Calculated properties

crystal, case, method, remark, log10 of the barrier-crossing rate in s⁻¹ per vacant site from the gas phase at 100 °C and 1 Torr, log10 of the barrier-crossing rate in s⁻¹ per vacant site from the gas phase at 200 °C and 1 Torr, log10 of the barrier-crossing rate in s⁻¹ per vacant site from the gas phase at 300 °C and 1 Torr, log10 of the barrier-crossing rate in s⁻¹ per vacant site from the gas phase at 400 °C and 1 Torr, log10 of the first-order rate constant in s⁻¹ for barrier crossing from the adsorbed state at 100 °C, log10 of the first-order rate constant in s⁻¹ for barrier crossing from the adsorbed state at 200 °C
"SiO₂ (amorphous, OH coverage 4.1 nm⁻²)", "reaction (O)2Ta(NMe2)3* + H2O → (O)2Ta(NMe2)2(OH)* + HNMe2 (co-reactant's ligand exchange; following O-H* + Ta(NMe2)5 → O-Ta(NMe2)4* + HNMe2 and then O-H* + O-Ta(NMe2)4* → (O)2Ta(NMe2)3* + HNMe2; the grafted Ta is bonded to two O of the surface), periodic cell with a 1.45 nm² cross section", transition-state theory on HSE06-D3(BJ)//r²SCAN+rVV10 with a ωB97M-V cluster correction, r2SCAN+rVV10 missed its lab check on barriers; a higher saddle may lie on the way; one patch of a glass that a learned potential made, 3.8, 3.4, 3.1, 2.9, 5.4, 6.8